Computed values

Within PBEsol on r2SCAN+rVV10 geometries, an isolated slab with 6 metal-atom layers built from bulk P21/c HfO₂ in the (1̄11) orientation (Sc-doped at the slab center, 2 Sc on Hf sites and 1 oxygen vacancy per 44 Å², unpassivated) (remark: not checked against measurements) is found to have a solution energy (taking up bixbyite Sc2O3 and giving off monoclinic HfO2) of 0.728 eV per Sc and an abs. change in face-to-face E_vac offset (doped vs. undoped) of 0.12 eV.